First-principles data

Calculations on a surface Rh atom (bonded to H and 9 Rh; level with the adsorbate-free surface's top heavy atom; one of 2 alike) beside the adsorbed product of the step OMe* → H2C=O* + H* (earlier: OMe is adsorbed alone) on Rh(111) (clean surface) (at a coverage of 1.01/nm²) with RPBE ΔSCF on r²SCAN+rVV10 geometries (remark: the product may have lower forms) yield a Rh 3d5/2 core-level binding energy relative to EF (calibrated against one experimental peak) of 306.80 eV and a Rh 3d5/2 binding energy shift relative to the substrate peak of -0.42 eV.